compound	symmetry	case	theory	result	measured
antifluorite Na2Se	Fm-3m	-	r²SCAN+rVV10	formation energy -1.3 eV per atom	formation enthalpy -341.4 kJ/mol (298 K)
SnIn$_2$Te	I$\bar{4}$2d	-	HSE06 hybrid DFT	computed VBM–CBM gap 0.3 eV	-
Mg$_4$Na$_3$KF$_{12}$	Pm	-	diffusion Monte Carlo on cohesion (with LDA's fixed nodes, against r²SCAN)	diffusion Monte Carlo correction to the cohesive energy 0.00 eV per atom	-
CoNi$_5$S$_8$	F$\bar{4}$3m	-	r2SCAN meta-GGA	V/N 15 A^3/atom	-
Pb$_8$Te	R$\bar{3}$m	-	r2SCAN meta-GGA	shear modulus 6 GPa; modulus of elasticity 17 GPa	-
dolomite-type barium titanium borate	-	-	r2SCAN meta-GGA	D$_{calc}$ 4.18 g/cm3; formation energy ΔE$_{cp}$ relative to the most competing phases -8 meV per atom; crystal binding energy relative to isolated atoms 6.67 eV per atom	-
Ni$_2$Sc$_2$Si$_3$	Cmcm	(041) face, non-spin-polarized	r2SCAN meta-GGA	surface formation energy 1.7 J m⁻²	-
Sn$_3$Pd$_7$Mn$_2$	I4/mmm	(116) face	r2SCAN meta-GGA	surface formation energy 1.1 J m⁻²	-